First-principles data

Th2AsN2 (#139), at 2 gigapascals / PBEsol+SOC / density of states within about 0.2 eV of the Fermi level 0.515 states/eV per atom
double perovskite Cs2AgSbCl6 (#225), uniaxial strain ∥ [001]: -3% / PBE0@PBE / theoretical band gap 2.87 eV